DFT results

compound; space group; system; theory; result
zincblende AlP(110) surface; -; t_film = 17.5 Å; HSE06@PBE; valence band maximum below the vacuum level 6.2 eV
KTl₂Bi; Fm3̄m; -; GGA-PBE; volume per atom 34 Å³/atom